First-principles data

crystal	space group	system	functional	V/N [Å3/atom]
AgGaSeTe	P4/mmm	-	DFT (PBE)	23.3
Ta2Mo2TiC5	I4/mmm	-	DFT (PBEsol)	10.4
BaPbH6	R-3m	external pressure of 4 GPa	DFT (PBEsol)	11.9
Nb2Se5	I4/mmm	at 2 GPa	DFT (PBE)	38.1
Co3Ni4Cu3	P3m1	biaxially strained by -2% in the (0001) plane	EAM (force field)	11.0
ZrBr4	P2/c	-	r2SCAN+D3(BJ)	32.6
SiWO5	I4mm	at 3 GPa	DFT (PBE)	14.8
Sn3Ge4SeTe6	Cm	biaxially strained by -3% in the (001) plane	DFT (r2SCAN)	29.0